Ni3CoMnGeO8 [R3m]
functional: r2SCAN+U
computed VBM–CBM gap: 0.21 eV

HgThTe2 [Fm-3m]
functional: hybrid DFT (HSE06)
computed VBM–CBM gap: 0.57 eV

TlInSiF6 [Cmme]
functional: r2SCAN+rVV10
computed VBM–CBM gap: 2.45 eV

Ga6AlAs7 [I-4m2]
functional: hybrid DFT (HSE06)
computed VBM–CBM gap: 1.53 eV

Cu3Re2O10 [R-3m]
functional: r2SCAN+U
computed VBM–CBM gap: 1.49 eV

Ca2RuIn [P3m1]
functional: DFT (r2SCAN)
computed VBM–CBM gap: 0.00 eV

SiBI7 [R3]
functional: hybrid DFT (HSE06)
computed VBM–CBM gap: 3.56 eV

NaMgSb [F-43m]
functional: DFT (r2SCAN)
computed VBM–CBM gap: 1.72 eV

Ca3La2N4 [C2/m]
functional: DFT (r2SCAN)
computed VBM–CBM gap: 1.24 eV

Ru2WReO8 [Pnn2]
functional: DFT (r2SCAN)
computed VBM–CBM gap: 0.00 eV

Ca2Au2O3 [C2/m]
functional: DFT (r2SCAN)
computed VBM–CBM gap: 1.99 eV

XeBr2 [Pmma]
functional: r2SCAN+rVV10
computed VBM–CBM gap: 1.64 eV

MgZn4VO6 [C2/m]
functional: r2SCAN+U
computed VBM–CBM gap: 0.26 eV

Mg4BeSi5F30 [R-3]
functional: hybrid DFT (HSE06)
computed VBM–CBM gap: 10.38 eV

Cu2CdGeTeSe3 [Cm]
functional: hybrid DFT (HSE06)
computed VBM–CBM gap: 0.79 eV

CaMgBe4P4 [P-3m1]
functional: hybrid DFT (HSE06)
computed VBM–CBM gap: 1.29 eV